{"compound": "diamond cubic Si", "space_group": "Fd-3m", "system": "Au on Si's site next to C on Si's site, charge 0, spin 1/2, about Cs symmetry, nucleus: Si with 4 Si at 2.35 to 2.38 Å, 7.63 Å from the atom with the most spin, mean of 2 alike", "method": "r2SCAN on HSE06 geometries", "remark": "the isotropic part lacks core polarization", "isotropic part of the ²⁹Si hyperfine tensor [MHz]": -13.7, "silicon-29 dipolar hyperfine coupling constant (A∥ − A_iso)/2 [MHz]": -2.08}